Computed values

According to r²SCAN, glassy Zr0.53Mg0.47O0.672N0.572 (remark: a learned potential made the glass) has a zero-frequency dielectric constant of 20.8.

At the r²SCAN level, glassy Ge26Se39S35 (at.%) (remark: a learned potential made the glass) shows a zero-frequency dielectric constant of 6.52.

At the r²SCAN level, glassy Ge33Sb20Se41S6 (at.%) (remark: a learned potential made the glass) shows a zero-frequency dielectric constant of 21.8.

At the r²SCAN level, glassy (Al2O3)0.449(ZrO2)0.348(MgO)0.203 (remark: a learned potential made the glass) shows a zero-frequency dielectric constant of 11.1.

According to r²SCAN, glassy Hf0.62Zr0.25Si0.13O1.607N0.262 (remark: a learned potential made the glass) has a zero-frequency dielectric constant of 18.7.

At the r²SCAN level, glassy (Al2O3)0.82(Y2O3)0.18 (remark: a learned potential made the glass) shows a zero-frequency dielectric constant of 9.98.

At the r²SCAN level, glassy (In2O3)0.351(SnO2)0.338(ZrO2)0.176(WO3)0.135 (remark: a learned potential made the glass) shows a zero-frequency dielectric constant of 18.1.

At the r²SCAN level, glassy Si0.78Al0.22O0.451N0.959 (remark: a learned potential made the glass) shows a zero-frequency dielectric constant of 7.87.

According to r²SCAN, glassy (SnO2)0.802(In2O3)0.198 (remark: a learned potential made the glass) has a zero-frequency dielectric constant of 15.5.

According to r²SCAN, glassy SiO0.317N1.122 (remark: a learned potential made the glass) has a zero-frequency dielectric constant of 7.36.

At the r²SCAN level, glassy Ge48Te14Se38 (at.%) (remark: a learned potential made the glass) shows a zero-frequency dielectric constant of 23.8.

According to r²SCAN, glassy Si54C6N40 (at.%, ρ = 2.548 g/cm³) (remark: a learned potential made the glass) has a zero-frequency dielectric constant of 11.1.

According to r²SCAN, glassy Ge14Sb29Te13Se44 (at.%) (remark: a learned potential made the glass) has a zero-frequency dielectric constant of 24.5.

According to r²SCAN, glassy Ge47As15Te29S9 (at.%) (remark: a learned potential made the glass) has a zero-frequency dielectric constant of 27.4.

According to r²SCAN, amorphous Hf53Zr47 oxynitride with 25% N (remark: a learned potential made the glass) has a zero-frequency dielectric constant of 26.7.

According to r²SCAN, glassy (SnO2)0.59(Ga2O3)0.156(SiO2)0.139(ZnO)0.116 (remark: a learned potential made the glass) has a zero-frequency dielectric constant of 12.1.

According to r²SCAN, amorphous Si70Mg30 oxide (remark: a learned potential made the glass) has a zero-frequency dielectric constant of 5.63.

At the r²SCAN level, glassy (Ta2O5)0.65(La2O3)0.35 (remark: a learned potential made the glass) shows a zero-frequency dielectric constant of 18.5.

According to r²SCAN, glassy (In2O3)0.37(SnO2)0.397(ZrO2)0.233 (remark: a learned potential made the glass) has a zero-frequency dielectric constant of 15.7.

According to r²SCAN, glassy (Al2O3)0.561(Y2O3)0.308(SiO2)0.131 (remark: a learned potential made the glass) has a zero-frequency dielectric constant of 11.1.

According to r²SCAN, glassy (HfO2)0.47(SiO2)0.31(ZrO2)0.22 (remark: a learned potential made the glass) has a zero-frequency dielectric constant of 13.3.

At the r²SCAN level, glassy (SnO2)0.734(Al2O3)0.196(Ga2O3)0.07 (remark: a learned potential made the glass) shows a zero-frequency dielectric constant of 11.6.

At the r²SCAN level, amorphous As46Se29S20Te5 (remark: a learned potential made the glass) shows a zero-frequency dielectric constant of 11.7.

At the r²SCAN level, glassy Zr0.53Hf0.4La0.07O0.786N0.786 (remark: a learned potential made the glass) shows a zero-frequency dielectric constant of 30.6.

At the r²SCAN level, glassy Al0.57Hf0.43O1.247N0.312 (remark: a learned potential made the glass) shows a zero-frequency dielectric constant of 15.5.

According to r²SCAN, glassy (SiO2)0.742(B2O3)0.132(Al2O3)0.094(Na2O)0.031 (remark: a learned potential made the glass) has a zero-frequency dielectric constant of 4.31.

According to r²SCAN, glassy (HfO2)0.703(Al2O3)0.099(ZrO2)0.198 (remark: a learned potential made the glass) has a zero-frequency dielectric constant of 20.4.

At the r²SCAN level, glassy (Al2O3)0.356(SiO2)0.519(La2O3)0.126 (remark: a learned potential made the glass) shows a zero-frequency dielectric constant of 8.87.

According to r²SCAN, glassy (HfO2)0.48(ZrO2)0.28(MgO)0.24 (remark: a learned potential made the glass) has a zero-frequency dielectric constant of 19.8.

According to r²SCAN, glassy Si0.57La0.37Y0.06O1.32N0.31 (remark: a learned potential made the glass) has a zero-frequency dielectric constant of 13.2.

At the r²SCAN level, glassy (Al2O3)0.527(Y2O3)0.259(HfO2)0.214 (remark: a learned potential made the glass) shows a zero-frequency dielectric constant of 12.6.

According to r²SCAN, glassy (In2O3)0.434(HfO2)0.265(ZnO)0.265(Ga2O3)0.037 (remark: a learned potential made the glass) has a zero-frequency dielectric constant of 16.4.